Calculated properties

compound  symmetry  case  functional  remark  result
θ-Al2O3  C2/m  interstitial H next to interstitial H, charge 0, Cs symmetry, local vibrational mode: the 3rd highest of 5, a rattling of H2 mixed with its rotation, which is far from harmonic  PBEsol at r2SCAN's lattice  -  harm. freq. 1088 cm-1
reaction CoCl2(OH2)(g) + e⁻ → CoCl(OH2)⁺(g) + Cl⁻(g) + e⁻  -  -  ωB97M-V//ωB97X-D3(BJ)  not checked against measurements  0 K thermochemical limit for the reaction 7.74 eV
gas-phase reaction ZnH(OMe) → Zn + MeOH  -  -  transition-state theory on ωB97M(2)//PBE0-D3(BJ)  not checked against measurements  log10 of the high-pressure-limit rate constant in s⁻¹ at 200 °C -15.6; log10 of the high-pressure-limit rate constant in s⁻¹ at 300 °C -10.5; log10 of the high-pressure-limit rate constant in s⁻¹ at 400 °C -6.8
monoclinic ZrO2(010) slab contacted on both sides by TiN(001), with a surplus of 5.5 O atoms nm⁻²  -  O atom (bonded to 4 Zr at 2.20 to 2.23 Å; 4.4 Å into the monoclinic ZrO2(010) from the electrode's outer plane) in a stack  LAK ΔSCF on r2SCAN geometries  atoms' shifts narrowly missed their lab check; one small model of the interface; the oxide's binding energies are probably too high  O 1s binding energy relative to the Fermi level, calibrated to one measured line 530.52 eV